DFT results

We ran r2SCAN+rVV10 on ordered Hg0.25Cd0.75S (P-43m, #215) (at 300 K) and found that its median mean free path of heat-carrying phonons is 12 nm, its κ-weighted median phonon speed is 1.5 km s⁻¹ and its thermal-conductivity-weighted median phonon lifetime is 8.9 ps. When La2YScO6 (P21/c, #14) (at 300 K) is calculated with r²SCAN, the median mean free path of heat-carrying phonons is 37 nm, the κ-weighted median phonon speed is 3.0 km s⁻¹ and the thermal-conductivity-weighted median phonon lifetime is 10 ps. We ran r²SCAN on SmSF (P4/nmm) (at 600 K) and found that its median mean free path of heat-carrying phonons is 12 nm, its κ-weighted median phonon speed is 2.7 km s⁻¹ and its thermal-conductivity-weighted median phonon lifetime is 4.0 ps. When ordered Sr0.5Ca0.5FeAsF (P4mm, #99) (at 600 K) is calculated with r²SCAN, the median mean free path of heat-carrying phonons is 11 nm, the κ-weighted median phonon speed is 2.5 km s⁻¹ and the thermal-conductivity-weighted median phonon lifetime is 4.1 ps. We ran r²SCAN on La4Ti3O12 (R-3, #148) (at 600 K) and found that its median mean free path of heat-carrying phonons is 10 nm, its κ-weighted median phonon speed is 2.8 km s⁻¹ and its thermal-conductivity-weighted median phonon lifetime is 2.6 ps. We ran r²SCAN on FeU2S5 (C2/c, #15) (at 300 K) and found that its median mean free path of heat-carrying phonons is 39 nm, its κ-weighted median phonon speed is 2.2 km s⁻¹ and its thermal-conductivity-weighted median phonon lifetime is 13 ps. When α-OsP4 (P21/c, #14) (at 300 K) is calculated with r²SCAN, the median mean free path of heat-carrying phonons is 170 nm, the κ-weighted median phonon speed is 3.9 km s⁻¹ and the thermal-conductivity-weighted median phonon lifetime is 38 ps. We ran r2SCAN+rVV10 on AlPSe3S (P1, #1) (at 300 K) and found that its median mean free path of heat-carrying phonons is 43 nm, its κ-weighted median phonon speed is 2.1 km s⁻¹ and its thermal-conductivity-weighted median phonon lifetime is 19 ps. When Ba3GaS4Br (Pnma) (at 300 K) is calculated with r2SCAN+rVV10, the median mean free path of heat-carrying phonons is 17 nm, the κ-weighted median phonon speed is 2.0 km s⁻¹ and the thermal-conductivity-weighted median phonon lifetime is 7.1 ps. We ran r²SCAN on monoclinic Y4Al2O9 (at 600 K) and found that its median mean free path of heat-carrying phonons is 13 nm, its κ-weighted median phonon speed is 3.4 km s⁻¹ and its thermal-conductivity-weighted median phonon lifetime is 4.0 ps. We ran r²SCAN on ordered BaHf0.5Zr0.5O3 (Fm-3m, #225) (at 600 K) and found that its median mean free path of heat-carrying phonons is 1.8 nm, its κ-weighted median phonon speed is 2.9 km s⁻¹ and its thermal-conductivity-weighted median phonon lifetime is 0.77 ps. We ran r2SCAN+rVV10 on ZnIn2Te2Se2 (P1, #1) (at 300 K) and found that its median mean free path of heat-carrying phonons is 79 nm, its κ-weighted median phonon speed is 1.7 km s⁻¹ and its thermal-conductivity-weighted median phonon lifetime is 40 ps. We ran r²SCAN on ordered Sc0.125Ga0.875N (Cm, #8) (at 600 K) and found that its median mean free path of heat-carrying phonons is 120 nm, its κ-weighted median phonon speed is 3.7 km s⁻¹ and its thermal-conductivity-weighted median phonon lifetime is 27 ps. We ran r²SCAN on B11 TiAg (at 300 K) and found that its median mean free path of heat-carrying phonons is 9.4 nm, its κ-weighted median phonon speed is 2.3 km s⁻¹ and its thermal-conductivity-weighted median phonon lifetime is 4.5 ps. When ZnVO3F (P21/m) (at 300 K) is calculated with r²SCAN, the median mean free path of heat-carrying phonons is 1.6 nm, the κ-weighted median phonon speed is 3.0 km s⁻¹ and the thermal-conductivity-weighted median phonon lifetime is 0.59 ps. When Ag2AuAlF6 (C2/m, #12) (at 300 K) is calculated with r²SCAN, the median mean free path of heat-carrying phonons is 7.1 nm, the κ-weighted median phonon speed is 1.7 km s⁻¹ and the thermal-conductivity-weighted median phonon lifetime is 3.6 ps.